DFT results

According to r²SCAN on HSE06 geometries, the nitrogen–silicon complex (NO–SiHf) in tetragonal hafnium(IV) silicate in I4₁/amd, #141 (charge -2, spin 1/2, about C1 symmetry, nucleus: O with 1 Si at 1.59 Å and 1 Hf at 2.07 Å, 2.81 Å from the atom with the most spin) (remark: in a test radical the isotropic part was over 25% off the all-electron value) has a ¹⁷O Fermi contact term of -56.1 MHz and a ¹⁷O anisotropic hfi parameter (A∥ − a)/2 of -4.09 MHz. At the LC-ωPBE-D3(BJ)/SMD//B3LYP-D4 with no outer waters and a literature proton hydration energy level, [Mg(C₆H₅O₂)(H₂O)₄]⁺(aq) = [Mg(C₆H₄O₂)(H₂O)₄](aq) + H⁺(aq) (ligand, in any protonation state: catecholate) (remark: the same calculation in ωB97M-V/SMD missed its lab check; the method's mean absolute error on like measurements is 4.1 log units) shows an acid ionization constant (pK_a) at 25 °C of 10.9. According to r²SCAN+rVV10//rev-vdW-DF2, the reaction Ru(acac)2(CO)2* → Ru(CH3C(O)CHC(CH2)O)(acac)(CO)2* + H* on Ru(0001) precovered with 5.7 CO per nm² (1.59 nm² cell, acac: acetylacetonate) (remark: the same calculation in rev-vdW-DF2 missed its lab check on clean surfaces' barriers; any barrier to entering the layer is left out; the top lies below the separated reactants or products) has a transition-state energy relative to the gas-phase reactant of -3.57 eV. At the ωB97M-V//ωB97X-D3(BJ) level, the gas-phase dissociative ionization e⁻ + MnCp(CO)(N2) → MnCp(CO) + N2⁺ + 2 e⁻ (remark: not checked against measurements; a ground state's spin is unsure) shows a minimum energy thermochemically required for the reaction at 0 K of 16.10 eV. At the r²SCAN on HSE06 geometries level, the sulfur–sulfur complex (SO–SO) in zinc monoxide (charge +1, spin 1/2, about Cs symmetry, nucleus: O with 4 Zn at 1.94 to 1.98 Å, 3.33 Å from the atom with the most spin, mean of 2 alike) (remark: this charge is never the stable one; in a test radical the isotropic part was over 25% off the all-electron value) shows a ¹⁷O Fermi contact term of -1.61 MHz and a ¹⁷O anisotropic hfi parameter (A∥ − a)/2 of -1.86 MHz. At the rev-vdW-DF2 level, the reaction Ni(CH2CHCH2)2* → Ni(CH2CHCH2)* + CH2CHCH2* on Si-terminated NiSi2(111) precovered with 15.6 Ni per nm² (1.15 nm² cell) (remark: an earlier saddle may be higher) shows a Ni-C bond length in the transition state (breaking bond) of 2.80 angstrom, an absolute value of the transition-state imaginary frequency, frozen slab of 30 cm^-1, a net Bader charge on the adsorbate in the activated complex of -0.33 e and a ZPE correction to E_a,fwd of -0.01 eV. According to r²SCAN ΔSCF, an In atom (with a share of the trapped electrons; neighbours O at 2.14, 2.21, 2.22 and 2.32 Å; nearest metal In at 2.97 Å; 3.24 Å from the defect) at interstitial H (charge -1; as a hydroxyl; nearest metals Zn at 2.5 Å, Zn at 2.6 Å, In at 2.7 Å, In at 2.8 Å and In at 2.9 Å) in amorphous oxide of In and Zn in the atomic ratio 2:1 (remark: not checked against measurements; a learned potential made the glass; metals trap two of the electrons, and in HSE06 such forms are almost never as stable as charge +1; includes a lasting rearrangement of the glass; without the cell's charged background, about 0.2 eV higher per unit of positive charge) has an In 3d BE shift vs. mean In BE of the defect-free film of -0.03 eV. At the HSE06 on r²SCAN geometries level, an O atom (bonded to 1 Ga and 2 Zn; to 1 Ga and 3 Zn without the defect; 3.22 Å from the defect) at an O vacancy holding two H (charge +2; as one H on metal and a hydroxyl; the missing O was bonded to 1 In, 1 Ga and 1 Zn; nearest metals Ga at 1.7 Å, In at 2.3 Å, Zn at 2.4 Å, In at 3.3 Å and Zn at 3.4 Å) in amorphous In-Ga-Zn oxide (In:Ga:Zn = 2:1:2) (remark: such values missed their lab check; a learned potential made the glass) shows a ¹⁷O quadrupole coupling C_Q (eQV_zz/h) of -4.45 MHz.